Formula & Case & Functional & Remark & Result \\
\hline
gas-phase reaction MoO2Br2 + Si(NH2)(OSiH3)3 → MoO(NHSi(OSiH3)3)(OH)Br2 & second reactant: a molecular model of an amino group on oxide; surface modeled: silicon oxynitride & PW6B95-D3(BJ)//ωB97X-D3(BJ) & not checked against measurements; another of the model's groups binds in the highest saddle, which may lie too low & enthalpic barrier at 298 K from infinitely separated reactants along the singlet reaction path 69.6 kJ/mol \\
gas-phase reaction HfCl3(NHiPr) → HfCl3(NH2) + propene & - & r²SCAN-D4//PBE0-D3(BJ) & not checked against measurements & enthalpy of activation at 298 K (one step) 267.2 kJ/mol \\
gas-phase reaction WF6 + SiH3NHSiH3 → W(N(SiH3)2)F5 + HF & second reactant: a molecular model of an imide bridge; surface modeled: silicon nitride & ωB97M-V//ωB97X-D3(BJ) & not checked against measurements & enthalpic barrier at 298 K from infinitely separated reactants along the singlet reaction path 104.5 kJ/mol \\
metathesis reaction Al(CH$_{3}$)$_{2}$Cl + Si$_{2}$H$_{6}$ → AlH(CH$_{3}$)Cl + CH$_{3}$SiH$_{2}$SiH$_{3}$ in the gas phase & - & ωB97M-V//ωB97X-D3(BJ) & not checked against measurements & enthalpic barrier at 298 K from infinitely separated reactants along the singlet reaction path 94.7 kJ/mol \\
gas-phase reaction Mo(OEt)6 → MoH(OEt)5 + MeCHO & - & r²SCAN-D4//PBE0-D3(BJ) & not checked against measurements & enthalpy of activation at 298 K (one step) 185.3 kJ/mol \\
oxidative addition reaction RuCl2(CO)2 + HCl → RuHCl3(CO)2 in the gas phase & - & r²SCAN-D4//ωB97X-D3(BJ) & the same calculation in ωB97M-V missed its lab check on activation energies & enthalpic barrier at 298 K from infinitely separated reactants along the singlet reaction path 55.3 kJ/mol \\
protolytic elimination of CH$_{4}$ from SiH(CH$_{3}$)$_{3}$ + HCOOH to form SiH(CH$_{3}$)$_{2}$(OCHO) in the gas phase & - & ωB97M-V//ωB97X-D3(BJ) & this method missed its lab check on activation energies & enthalpic barrier at 298 K from infinitely separated reactants along the singlet reaction path 156.1 kJ/mol \\
gas-phase reaction Al(OtBu)3 → Al(OH)(OtBu)2 + Me2C=CH2 & - & ωB97M-V//PBE0-D3(BJ) & not checked against measurements & enthalpy of activation at 298 K (one step) 249.2 kJ/mol; single-step barrier height in Gibbs free energy at 298 K and 1 bar 244 kJ/mol; single-step barrier height in Gibbs free energy at 500 K and 1 bar 241 kJ/mol; single-step barrier height in Gibbs free energy at 700 K and 1 bar 237 kJ/mol \\
homogeneous gas reaction in which CuCl oxidatively adds NH$_{3}$ to afford CuH(NH$_{2}$)Cl & - & CCSD(T)//ωB97X-D3(BJ) & the same calculation in ωB97M-V missed its lab check on activation energies; its basis overbinds saddles with such heavy atoms, so the barrier is probably too low & ΔH‡ (298 K, triplet path, vs. separated reactants) 269.0 kJ/mol \\
the gas-phase reaction SnCl3(NEt2) → SnCl3(NHEt) + C2H4 & - & r²SCAN-D4//PBE0-D3(BJ) & not checked against measurements & enthalpy of activation at 298 K (one step) 236.4 kJ/mol \\
the gas-phase reaction Nb(NEtMe)5 + H2O → Nb(NEtMe)4(OH) + HNEtMe & - & r²SCAN-D4//PBE0-D3(BJ) & not checked against measurements; the reactants first form a complex; the barrier from the reactants' complex may be much higher & ΔH‡ (298 K), one step, relative to separated reactants -12.4 kJ/mol \\
metathesis reaction WCl$_{6}$ + Si$_{2}$H$_{6}$ → WHCl$_{5}$ + SiH$_{3}$SiH$_{2}$Cl in the gas phase & - & r²SCAN-D4//ωB97X-D3(BJ) & not checked against measurements; part of the path wasn't followed, so the barrier may be higher & enthalpic barrier at 298 K from infinitely separated reactants along the singlet reaction path 98.9 kJ/mol \\